Task: estimate the PBE result for the (100) surface of TiVO4 in I-4m2 (3.8 Å film).
Answer: nearest-neighbor distance averaged over all atoms 1.814 Å, film thickness t from the outermost nuclear positions 2.254 Å and shortest interatomic contact 1.716 Å